First-principles data

compound & case & method & remark & quadrupole coupling C_Q of ¹⁷O [MHz] \\
\hline
low-density amorphous structure of InGaZnO$_4$ at 5.24 grams per cubic centimetre & O atom (bonded to 2 In and 2 Zn at 1.97 to 2.26 Å), defect-free, melt-quenched sample 7 & HSE06 on r2SCAN geometries & such values missed their lab check; a learned potential made the glass & -1.83 \\